Calculated properties

With r2SCAN meta-GGA, we obtain for Sr2Pd4In3Sn [#115] a Bader partial charge averaged over Sr sites of 1.43 e, a Bader partial charge averaged over Pd sites of -0.93 e, a Bader partial charge averaged over In sites of 0.26 e and a Bader partial charge averaged over Sn sites of 0.09 e. Calculations on Ru2ZrSi [#225] with r2SCAN meta-GGA yield a Bader partial charge averaged over Ru sites of -0.85 e, a Bader partial charge averaged over Zr sites of 1.61 e and a Bader partial charge averaged over Si sites of 0.09 e. Calculations on LaRh3As [#107] with r2SCAN meta-GGA yield a Bader partial charge averaged over La sites of 1.59 e, a Bader partial charge averaged over Rh sites of -0.49 e and a Bader partial charge averaged over As sites of -0.10 e. Calculations on Gd3NbO7 [C2221] with r2SCAN meta-GGA yield a Bader partial charge averaged over Gd sites of 2.17 e, a Bader partial charge averaged over Nb sites of 2.89 e and a Bader partial charge averaged over O sites of -1.34 e.